Simulation summary

Calculations on B_i at the Σ3 (111)[1-10] STGB in CsCl-type RhAl (one segregated atom for every 0.61 nm² of boundary) with DFT (r2SCAN) (remark: not checked against measurements; the fracture surfaces are metastable) yield a Rice-Wang change in the work of separation per solute atom (negative if embrittling) (solute at its most stable site on either fracture surface) of -1.12 eV, a change in the work of separation per area (solute at its most stable site on either fracture surface) of -0.29 J/m² and a free-surface segregation energy from an interstitial site in bulk RhAl (negative if bound) (solute at its most stable site on either fracture surface) of -4.50 eV.
With DFT (PBEsol), we obtain for Co at the coincidence boundary between Cu (111) and hexagonal wurtzite AlN (000-1) terminated by N (one impurity atom per 0.72 nm², near-coincidence match of 13:9 surface cells, in-plane rotation 13.9°, misfit accommodated by straining AlN -2.2% and -2.2%) (remark: the same calculation in r2SCAN missed its lab check; an idealized interface, with no sites tried inside the AlN; the fracture surfaces are metastable; the conductor would break within itself first) a Rice-Wang change in the work of separation per solute atom (negative if embrittling) (solute on the Cu fracture surface) of -0.01 eV.
Calculations on Ru solute at the fcc Cu Σ5 (001) twist grain boundary (one segregated atom for every 0.64 nm² of boundary) with DFT (r2SCAN) (remark: only its sign was checked against measurements) yield a Rice-Wang change in the work of separation per solute atom (negative if embrittling) (solute at its most stable site on either fracture surface) of 0.04 eV and a change in the work of separation per area (solute at its most stable site on either fracture surface) of 0.01 J/m².
Calculations on Mo_Al at the Σ5 (210)[001] STGB in L1₂ Al3Sc (one segregated atom for every 1.12 nm² of boundary) with RPBE (remark: not checked against measurements) yield a Rice-Wang change in the work of separation per solute atom (negative if embrittling) (solute at its most stable site on either fracture surface) of 0.56 eV.
Calculations on H at the hcp Ru Σ13 (31-40)[0001] symmetric tilt boundary (one segregated atom for every 0.83 nm² of boundary) with DFT (PBEsol) (remark: only its sign in r2SCAN was checked against measurements) yield a Rice-Wang change in the work of separation per solute atom (negative if embrittling) (solute at its most stable site on either fracture surface) of -0.69 eV.
With DFT (PBEsol), we obtain for S substituting for Ni at the coincidence interface of Si-terminated NiSi2(111) with Ti-terminated TiN(111) (one impurity atom per 0.88 nm², near-coincidence match of 7:12 surface cells, in-plane rotation 10.9°, misfit accommodated by straining TiN -2.8% and -2.8%) (remark: the same calculation in r2SCAN missed its lab check; an idealized interface, with no sites tried inside the TiN; the conductor would break within itself first) a Rice-Wang change in the work of separation per solute atom (negative if embrittling) (solute on the TiN fracture surface) of -2.62 eV.
Calculations on IrAl (CsCl prototype), Σ5 (310)[001] symmetric tilt GB, P on Ir site (one segregated atom for every 0.85 nm² of boundary) with DFT (r2SCAN) (remark: not checked against measurements) yield a Rice-Wang change in the work of separation per solute atom (negative if embrittling) (solute left where the cleavage finds it) of -0.76 eV, a change in the work of separation per area (solute left where the cleavage finds it) of -0.14 J/m² and a free-surface segregation energy from a substitutional site in bulk IrAl (negative if bound) (solute left where the cleavage finds it) of -3.06 eV.
Calculations on Zr at the Cu(111)/TiN(111) coincidence interface with N-terminated TiN (one impurity atom per 0.66 nm², near-coincidence match of 4:3 surface cells, in-plane rotation 30°, misfit accommodated by straining TiN -2.4% and -2.4%) with DFT (PBEsol) (remark: the same calculation in r2SCAN missed its lab check; an idealized interface, with no sites tried inside the TiN; the two sides sheared, so it depends on the coverage) yield a Rice-Wang change in the work of separation per solute atom (negative if embrittling) (solute on the TiN fracture surface) of -2.15 eV.
Calculations on RuAl (CsCl prototype), Σ5 (310)[001] symmetric tilt GB, Sn on Al site (one segregated atom for every 0.84 nm² of boundary) with DFT (PBEsol) (remark: not checked against measurements) yield a Rice-Wang change in the work of separation per solute atom (negative if embrittling) (solute left where the cleavage finds it) of -0.84 eV.
With RPBE, we obtain for Cu at the fcc Al Σ7 (321)[-111] symmetric tilt GB (one segregated atom for every 1.19 nm² of boundary) (remark: only its sign in r2SCAN was checked against measurements) a Rice-Wang change in the work of separation per solute atom (negative if embrittling) (solute at its most stable site on either fracture surface) of 0.19 eV.
Calculations on In at the Σ3 (111)[1-10] symmetric tilt grain boundary of bcc Mo (one segregated atom for every 0.69 nm² of boundary) with DFT (r2SCAN) (remark: only its sign was checked against measurements) yield a Rice-Wang change in the work of separation per solute atom (negative if embrittling) (solute left where the cleavage finds it) of -1.09 eV and a change in the work of separation per area (solute left where the cleavage finds it) of -0.25 J/m².
With RPBE, we obtain for nitrogen at the coherent interface between Ir(111) and Ru(0001) (1 solute per 0.77 nm², 1:1 surface unit cell match, twist angle 0°, Ru strain 0.5% and 0.5%) (remark: the same calculation in r2SCAN missed its lab check; an idealized interface, with no sites tried inside the Ru; the conductor would break within itself first) a Rice-Wang change in the work of separation per solute atom (negative if embrittling) (solute on the Ir fracture surface) of -2.34 eV.
Calculations on substitutional P on Si sites at the (103)[010] symmetric tilt grain boundary of C11b-WSi2 (one segregated atom for every 1.00 nm² of boundary) with RPBE (remark: not checked against measurements) yield a Rice-Wang change in the work of separation per solute atom (negative if embrittling) (solute at its most stable site on either fracture surface) of -0.86 eV.
With DFT (r2SCAN), we obtain for W at the Ru(0001)/O-terminated α-quartz SiO2(0001) coincidence interface (one impurity atom per 0.82 nm², near-coincidence match of 13:4 surface cells, in-plane rotation 13.9°, misfit accommodated by straining SiO2 -0.9% and -0.9%) (remark: this method missed its lab check; an idealized interface, with no sites tried inside the SiO2; the fracture surfaces are metastable; the bare oxygen-rich face may have a lower form) a Rice-Wang change in the work of separation per solute atom (negative if embrittling) (solute on the Ru fracture surface) of 0.88 eV and a change in the work of separation per area (solute on the Ru fracture surface) of 0.17 J/m².
With DFT (PBEsol), we obtain for Ag at the coincidence interface of Cu(111) with N-terminated WC-type TaN(0001) (one solute atom per 0.66 nm², matched at 4:3 surface cells, rotated by 30°, TaN strained by -0.6% and -0.6%) (remark: the same calculation in r2SCAN missed its lab check; an idealized interface, with no sites tried inside the TaN; the fracture surfaces are metastable) a Rice-Wang change in the work of separation per solute atom (negative if embrittling) (solute on the TaN fracture surface) of 0.54 eV.
With DFT (PBEsol), we obtain for P substitution for Ni at the (011) TB in MnP-type NiSi (one segregated atom for every 0.66 nm² of boundary) (remark: not checked against measurements) a Rice-Wang change in the work of separation per solute atom (negative if embrittling) (solute at its most stable site on either fracture surface) of -1.80 eV.
With RPBE, we obtain for grain-boundary Mo in fcc Rh, S11 (113)[1-10] symmetric tilt boundary (one segregated atom for every 0.84 nm² of boundary) (remark: only its sign in r2SCAN was checked against measurements) a Rice-Wang change in the work of separation per solute atom (negative if embrittling) (solute at its most stable site on either fracture surface) of -0.06 eV.
Calculations on B at the coincidence interface of Rh(111) with N-terminated WC-type TaN(0001) (one solute atom per 1.00 nm², matched at 16:13 surface cells, rotated by 13.9°, TaN strained by 1.5% and 1.5%) with RPBE (remark: the same calculation in r2SCAN missed its lab check; an idealized interface, with no sites tried inside the TaN; the fracture surfaces are metastable) yield a Rice-Wang change in the work of separation per solute atom (negative if embrittling) (solute on the Rh fracture surface) of -0.03 eV.
Calculations on S substituting for Al at the coincidence interface of Al3Sc(111) with Ru(0001) (one solute atom per 0.87 nm², matched at 3:13 surface cells, rotated by 16.1°, Ru strained by 2.7% and 2.7%) with DFT (PBEsol) (remark: the same calculation in r2SCAN missed its lab check; an idealized interface, with no sites tried inside the Ru; the two sides sheared, so it depends on the coverage; the conductor would break within itself first) yield a Rice-Wang change in the work of separation per solute atom (negative if embrittling) (solute on the Ru fracture surface) of -1.18 eV.
Calculations on Sn at the coincidence interface of Rh(111) with Al-terminated α-Al2O3(0001) (one solute atom per 0.75 nm², matched at 3:1 surface cells, rotated by 30°, Al2O3 strained by -2.2% and -2.2%) with DFT (r2SCAN) (remark: this method missed its lab check; an idealized interface, with no sites tried inside the Al2O3; the cell's two interfaces act on each other across the thin layer; a lower structure may exist; a lower, rearranged form isn't counted; the host has moments that may be an artifact) yield a Rice-Wang change in the work of separation per solute atom (negative if embrittling) (solute on the Rh fracture surface) of -1.08 eV and a change in the work of separation per area (solute on the Rh fracture surface) of -0.23 J/m².
With DFT (PBEsol), we obtain for Ni-site S at the [1-10] symmetric tilt Σ3 (112) grain boundary in CsCl-type NiAl (one segregated atom for every 0.80 nm² of boundary) (remark: not checked against measurements) a Rice-Wang change in the work of separation per solute atom (negative if embrittling) (solute at its most stable site on either fracture surface) of -2.98 eV.
Calculations on Th at the Ir(111)/Ti(0001) coincidence interface (1 solute per 1.02 nm², 16:13 surface unit cell match, twist angle 13.9°, Ti strain 2.7% and 2.7%) with DFT (PBEsol) (remark: the same calculation in r2SCAN missed its lab check; an idealized interface, with no sites tried inside the Ti; the interface's composition is only metastable; a lower structure may exist; the conductor would break within itself first) yield a Rice-Wang change in the work of separation per solute atom (negative if embrittling) (solute on the Ti fracture surface) of 0.29 eV.
Calculations on Zn at the Mo/α-Al2O3 coincidence phase boundary, (110) plane of Mo against the Al-terminated (0001) plane of α-Al2O3 (one impurity atom per 0.77 nm², near-coincidence match of 11:4 surface cells, in-plane rotation 7.1°, misfit accommodated by straining Al2O3 2.4% and -3.9%) with DFT (PBEsol) (remark: the same calculation in r2SCAN missed its lab check; an idealized interface, with no sites tried inside the Al2O3; the cell's two interfaces act on each other across the thin layer) yield a Rice-Wang change in the work of separation per solute atom (negative if embrittling) (solute on the Mo fracture surface) of -0.51 eV.
With DFT (r2SCAN), we obtain for interstitial H at the coincidence interface of B20 CoSi(001) with Ru(0001) (1 solute per 0.96 nm², 5:15 surface unit cell match, twist angle 11.6°, Ru strain 2.5% and -1.4%) (remark: this method missed its lab check; an idealized interface, with no sites tried inside the Ru; the host has moments that may be an artifact; the interface was relaxed in a higher electronic state; the conductor would break within itself first) a Rice-Wang change in the work of separation per solute atom (negative if embrittling) (solute on the Ru fracture surface) of -0.78 eV and a change in the work of separation per area (solute on the Ru fracture surface) of -0.13 J/m².
With DFT (PBEsol), we obtain for substitutional Al on Si sites at the WSi2(110)/TiN(111) interface (tetragonal WSi2, Ti-terminated TiN) (one impurity atom per 0.71 nm², near-coincidence match of 4:9 surface cells, in-plane rotation 0.2°, misfit accommodated by straining TiN 1.2% and 0.4%) (remark: the same calculation in r2SCAN missed its lab check; an idealized interface, with no sites tried inside the TiN; the conductor would break within itself first) a Rice-Wang change in the work of separation per solute atom (negative if embrittling) (solute on the TiN fracture surface) of 1.45 eV.
Calculations on interstitial N at the coincidence interface of C54 TiSi2(001) with bcc Ta(110) (area per solute atom 1.18 nm², surface unit cell ratio 6:15, rotation angle 10.7°, Ta strain 1.6% and 0.2%, axis convention a < b < c) with DFT (PBEsol) (remark: the same calculation in r2SCAN missed its lab check; an idealized interface, with no sites tried inside the Ta; the conductor would break within itself first) yield a Rice-Wang change in the work of separation per solute atom (negative if embrittling) (solute on the TiSi2 fracture surface) of 0.68 eV.
With DFT (r2SCAN), we obtain for B at the Σ7 (321)[-111] symmetric tilt grain boundary in bcc W (one solute atom per 0.94 nm²) (remark: only its sign was checked against measurements) a Rice-Wang change in the work of separation per solute atom (negative if embrittling) (solute left where the cleavage finds it) of 0.83 eV and a change in the work of separation per area (solute left where the cleavage finds it) of 0.14 J/m².
With DFT (PBEsol), we obtain for titanium at the coincidence-lattice interface of iridium (111) with the oxygen-terminated (0001) face of α-quartz SiO2 (one impurity atom per 0.83 nm², near-coincidence match of 13:4 surface cells, in-plane rotation 13.9°, misfit accommodated by straining SiO2 -0.4% and -0.4%) (remark: the same calculation in r2SCAN missed its lab check; an idealized interface, with no sites tried inside the SiO2; the partner has distorted; the fracture surfaces are metastable; the bare oxygen-rich face may have a lower form) a Rice-Wang change in the work of separation per solute atom (negative if embrittling) (solute on the Ir fracture surface) of 1.99 eV.
With DFT (PBEsol), we obtain for C at the Mo(110)/TaN(0001) coincidence interface with Ta-terminated WC-type TaN (one impurity atom per 1.05 nm², near-coincidence match of 15:14 surface cells, in-plane rotation 0.4°, misfit accommodated by straining TaN 1.4% and -0.7%) (remark: the same calculation in r2SCAN missed its lab check; an idealized interface, with no sites tried inside the TaN) a Rice-Wang change in the work of separation per solute atom (negative if embrittling) (solute on the Mo fracture surface) of 0.67 eV.
Calculations on interstitial B at the coincidence interface of C54 TiSi2(001) with Si-terminated 3C-SiC(111) (1 solute atom/0.59 nm², supercell matching 3:7 surface cells, rotation θ = 10.7°, ε(SiC) = 1.6%, 1%, with a < b < c) with RPBE (remark: the same calculation in r2SCAN missed its lab check; an idealized interface, with no sites tried inside the SiC; a lower, rearranged form isn't counted; includes a transfer of charge that parted faces wouldn't have) yield a Rice-Wang change in the work of separation per solute atom (negative if embrittling) (solute on the SiC fracture surface) of -1.04 eV.
Calculations on interstitial B at the Σ9 (221)[1-10] symmetric tilt grain boundary in fluorite CoSi2 (one segregated atom for every 1.27 nm² of boundary) with RPBE (remark: not checked against measurements) yield a Rice-Wang change in the work of separation per solute atom (negative if embrittling) (solute at its most stable site on either fracture surface) of -0.29 eV.
Calculations on the W_Ti substitutional defect at the (113) twin boundary in C54-type TiSi2 (1 solute atom per 0.72 nm², axes chosen with a < b < c) with DFT (r2SCAN) (remark: not checked against measurements; the fracture surfaces are metastable) yield a Rice-Wang change in the work of separation per solute atom (negative if embrittling) (solute at its most stable site on either fracture surface) of -0.07 eV, a change in the work of separation per area (solute at its most stable site on either fracture surface) of -0.02 J/m² and a free-surface segregation energy from a substitutional site in bulk TiSi2 (negative if bound) (solute at its most stable site on either fracture surface) of -0.04 eV.